{"formula": "2H-WSe2 (P63/mmc) with Br on 1% of the Se sites (3.2×10²⁰ cm⁻³)", "case": "bulk layered crystal, periodic array of neutral dopants, at the undoped r2SCAN+rVV10 lattice, no spin-orbit coupling", "xc": "TASK on r²SCAN+rVV10 geometries", "remark": "not checked against measurements; its carriers are neither clearly free nor bound", "energy of the conduction valley at 0.25 of the way from K to H relative to the band edge (undoped host) [eV]": 0.186, "depth of the valence valley at K below the valence band edge (undoped host) [eV]": 0.222, "change on doping in the depth of the valence valley at K below the valence band edge [eV]": -0.006}
{"formula": "2H-WS2 (P63/mmc) with Cl on 6.25% of the S sites (2.3×10²¹ cm⁻³)", "case": "bulk layered crystal, periodic array of neutral dopants, at the undoped r2SCAN+rVV10 lattice, site symmetry 3m, no spin-orbit coupling", "xc": "HSE06 on r²SCAN+rVV10 geometries", "remark": "not checked against measurements; another form is close in energy, and other methods may prefer it", "energy of the conduction valley at 0.25 of the way from K to H relative to the band edge (undoped host) [eV]": 0.125}